Calculated properties

aqueous cleavage of the Si-O bond of Si(OH)2F-OH by F⁻ with NH4⁺, 3 further explicit waters, etchant at 1 mol/L, its parts already together, associative path | r2SCAN-D4/SMD//B3LYP-D4 (remark: this method missed its lab check; the change with temperature is unreliable) | log10 of the pseudo-first-order Eyring rate constant per bond in s⁻¹ at 80 °C and 1 mol/L preassociated etchant: 5.2
amorphous indium gallium zinc oxide with an atomic ratio of In:Ga:Zn = 3:1:2, O atom (bonded to 4 In; 2.75 Å from the defect) at an O vacancy (charge +2; the missing O was bonded to 4 In; nearest metals In at 2.3 Å, In at 2.4 Å, In at 2.5 Å, In at 2.6 Å and Ga at 3.5 Å) | HSE06 on r2SCAN geometries (remark: such values missed their lab check; a learned potential made the glass) | electric quadrupole coupling constant C_Q of the O-17 nucleus: -2.02 MHz
ZnMe2 adsorbed on bare monoclinic HfO2(-111), coverage 0.76 per nm², intact | r2SCAN+rVV10 (remark: not checked against measurements) | ΔE$_{ads}$ (negative means binding): -1.27 eV
w-AlN, germanium-scandium pair ($\mathrm{Ge_{Al}}$–$\mathrm{Sc_{Al}}$), charge 0, spin 1/2, about C1 symmetry, nucleus: N with 3 Al at 1.88 to 1.91 Å and 1 Ge at 1.93 Å, 1.93 Å from the atom with the most spin | r2SCAN on HSE06 geometries (remark: this charge is never the stable one; in a test radical the isotropic part was over 25% off the all-electron value) | isotropic ¹⁴N hfcc: 47.3 MHz | ¹⁴N dipolar HFCC A$_{dip}$ (A∥ = A$_{iso}$ + 2A_dip): 3.67 MHz
SiH$_{2}$Cl$_{2}$* → SiHCl$_{2}$* + H* on NbSi$_{2}$(10-12), Si-terminated, 7.8 CH$_{3}$ nm⁻² precoverage, 1.53 nm² cell | harmonic transition-state theory on optB88-vdW//rev-vdW-DF2 (remark: the same calculation in rev-vdW-DF2 missed its lab check on clean surfaces' barriers; the surface itself rearranges; the layer rearranges into a higher form than its reference, and a lower one may exist; may include a further rebuilding of the surface; the barrier may be far too high, as the top wasn't joined to the reactant; no saddle, as the path falls straight to the products) | log10 of the backward rate constant in site⁻¹ s⁻¹ at 300 °C and unit coverages: 0.6
reaction Cu(hfac)(cod)* → Cu(CF3C(O)CC(CF3)O)(cod)* + H* on Al-terminated θ-CuAl2(001) precovered with 13.7 H per nm², 1.83 nm² cell, cod: 1,5-cyclooctadiene, hfac: hexafluoroacetylacetonate | harmonic transition-state theory on RPBE//rev-vdW-DF2 (remark: the surface itself rearranges; the layer rearranges into a higher form than its reference, and a lower one may exist; may include a further rebuilding of the surface; may be too fast, as any rise to the separated fragments isn't counted) | log10 of the reactive sticking coefficient at 300 °C, neglecting site blocking by the layer: -34.3
α-quartz GeO$_{2}$ (P3$_{1}$21), nitrogen-yttrium pair ($\mathrm{N_{O}}$–$\mathrm{Y_{Ge}}$), charge 0, spin 1, about C1 symmetry, nucleus: O with 2 Ge at 1.74 Å, 3.03 Å from the atom with the most spin | HSE06 | ¹⁷O A-tensor eigenvalue of smallest magnitude: -3.01 MHz | ¹⁷O principal hyperfine coupling constant (middle by magnitude): -3.09 MHz | principal component of A(¹⁷O) with the largest absolute value: -6.26 MHz | core spin-polarisation contribution to A$_{iso}$(¹⁷O): 0.57 MHz
low-cristobalite SiO$_{2}$(101) carrying 4.9 single (Q³) SiOH groups per 100 Å², reaction O-H* + SiH2(NMe2)2 → O-SiH2(NMe2)* + HNMe2 (first ligand exchange), 1.63 nm² cell | HSE06-D3(BJ)//r2SCAN+rVV10 (remark: r2SCAN+rVV10 missed its lab check on barriers; other bonds change too; the saddle may be that of another motion) | activation barrier from an intermediate: 0.58 eV | E$_{TS}$ relative to the separated reactants: -0.61 eV | reverse reaction barrier, measured from an intermediate: 1.31 eV | overall activation energy (maximum energy increase from any state to any later state, including desorption): 1.00 eV
reactant complex of the gas-phase reaction MoCp2 + Si(NH2)(OSiH3)3 → MoH(NHSi(OSiH3)3)Cp2, triplet; second reactant: a molecular model of an amino group on oxide; surface modeled: silicon oxynitride | ωB97X-D3(BJ) | entropy with respect to the infinitely separated reactants (298 K, 1 bar): -179.0 J/(mol K) | Hirshfeld group charge Q of the atoms originating from the first reactant: 0.06 e | net spin population (α − β) on the first reactant moiety: 1.97
MgF$_{2}$ (110) surface, ligand transfer F* + SnCl4 → Cl* + SnFCl3, which hands Cl to a top Mg atom (originally bonded to 5 F), 1.58 nm² cell | r2SCAN+rVV10 (remark: the saddle may be that of another motion) | q$_{Bader}$(Mg, reacting atom) at the TS: 1.79 e | q$_{Bader}$(F, reacting atom) at the TS: -0.82 e | q$_{Bader}$(Sn, reacting atom) at the TS: 2.31 e | q$_{Bader}$(Cl, reacting atom) at the TS: -0.84 e
Si$_{4}$O$_{5}$N$_{2}$ layer on the (001) surface of silicon, Si atom (bonded to 4 O at 1.62 to 1.63 Å; 1.8 Å from the defect's centre; 4.2 Å into the amorphous Si4O5N2 from the interface) at an N vacancy (charge 0; spin moment 1 μB; 3.0 Å into the amorphous Si4O5N2 from the interface) in a stack | HSE06 ΔSCF (remark: atoms' shifts narrowly missed their lab check; one small model of the interface; the mean of any spin-split line; atoms move off their sites; the frozen core made Si's shifts 12% too large in test molecules; includes this model's interface dipole) | Si 2p BE shift (zero at the mean line inside defect-free Si): 3.55 eV
one In adatom on adsorbate-free wurtzite ZnO(10-10) | transition-state theory on rev-vdW-DF2 with r2SCAN+rVV10's prefactor (remark: the same calculation in r2SCAN+rVV10 missed its lab check on barriers) | hop frequency per pathway in the easiest direction at 25 °C: 1.6e+07 s⁻¹ | hop frequency per pathway in the easiest direction at 100 °C: 1.6e+08 s⁻¹ | hop frequency per pathway in the easiest direction at 250 °C: 2.2e+09 s⁻¹ | hop frequency per pathway in the easiest direction at 400 °C: 9.3e+09 s⁻¹
α-Al$_{2}$O$_{3}$, carbon-lanthanum pair ($\mathrm{C_{Al}}$–$\mathrm{La_{Al}}$), charge -2, spin 1/2, about C1 symmetry, nucleus: O with 1 C at 1.41 Å, 2 Al at 1.87 to 1.91 Å and 1 La at 2.19 Å, 1.41 Å from the atom with the most spin | DD-PBE0 on HSE06 geometries | ¹⁷O hyperfine coupling (A$_{xx}$ + A$_{yy}$ + A$_{zz}$)/3: -11.1 MHz | anisotropic ¹⁷O hyperfine coupling constant b (A∥ = a + 2b): -9.88 MHz | ¹⁷O NQCC: -7.38 MHz | net unpaired spin inside the atomic Voronoi polyhedron: 0.056 electrons
In-Zn-O in the amorphous phase (In:Zn at. ratio 2:1), In atom (neighbours O at 2.09, 2.11, 2.11, 2.16 and 2.36 Å; H at 1.98 Å; nearest metal Zn at 3.31 Å; 1.95 Å from the defect) at an O vacancy holding one H (charge +1; as H on metal; the missing O was bonded to 3 In and 1 Zn; nearest metals In at 1.9 Å, In at 2.3 Å, In at 2.3 Å, Zn at 2.7 Å and In at 3.3 Å) | r2SCAN (remark: such values missed their lab check, which had only other elements; a learned potential made the glass; the sign means little, as η is near 1) | ¹¹⁵In quadrupole coupling C_Q (eQV_zz/h): 133 MHz | electric-field-gradient (EFG) asymmetry η: 1
the reaction Ni(dmap)2* → Ni(CH3N(CH3)CH2C(CH3)O)(dmap)* + H* on Ni/Si-terminated NiSi(111) precovered with 5.2 Cl per nm², 1.54 nm² cell, dmap: 1-dimethylamino-2-propoxide | RPBE//rev-vdW-DF2 (remark: the layer rearranges into a higher form than its reference, and a lower one may exist; the search may have missed a lower arrangement of the layer) | transition-state energy referenced to the vapour-phase reactant: 1.85 eV
gaseous TiF3(NMe2), name: (dimethylamido)trifluorotitanium | CCSD(T)//ωB97X-D3(BJ) (remark: not checked against measurements; a large triples correction) | E(neutral) − E(anion) at the anion's equilibrium geometry: 1.69 eV